Formula, Space group, Case, Method, Remark, Result, lab value
ordered Ca5Mg0.5Cd0.5, "I4/mmm, tetragonal", -, MACE-MPA-0 (machine-learned potential), without LO-TO splitting, highest zone-center phonon frequency 187 cm⁻¹, -
Ba2HgO3, "R-3m, rhombohedral", -, SCAN+rVV10, -, mean electron effective mass 1.00 electron masses, -
ZnY2O4, "Cmcm, orthorhombic", -, PBEsol, -, hole mass (harmonic mean over directions) 0.965 m_e, -
NiCu3In2, "P-3m1, trigonal", -1.2% biaxial strain in the (10-10) plane, PBEsol, -, lowest optical phonon at the zone centre (negative if imaginary) 73.46 cm⁻¹, -
ordered In0.6Ga0.4N, "R3m, rhombohedral", -, PET-OMat-S (machine-learned potential), -, volume 14 Å³ per atom, -
geikielite (magnesium metatitanate), -, -, DD-PBE0, -, theoretical band gap 5.8 eV, band gap = 3.7 eV (geikielite)
TiSiTa2C4, "P2/m, monoclinic", -, r2SCAN, -, resistivity at 300 K 25 μΩ cm, -
Cd2HgMg2S5, R3m, -, HSE06, -, formation energy -1.0 eV per atom, -